Simulation summary

bare Ru(0001), reaction HfI4 → HfI3* + I* at a full inhibitor layer of acetic acid (bound by AcOH → C2H3O2* + ½ H2; 7.6 per nm²), 1.57 nm² cell by rev-vdW-DF2//r2SCAN+rVV10 (remark: not checked against measurements; the inhibitors move aside, over an unknown barrier) → ΔE_rxn (separated reactants → adsorbed products) -0.86 eV
H-transfer step from adsorbed Mo(OH)Cl4 to the Mo(321) surface, Mo(OH)Cl4* → MoOCl4* + H* by RPBE//rev-vdW-DF2 (remark: this method puts whole depositions too far uphill) → reaction energy at infinite separation of the adsorbed species -0.99 eV